Pr$_{3}$O$_{4}$Br [Cmcm] | r²SCAN+rVV10 | B$_{0}$: 99 GPa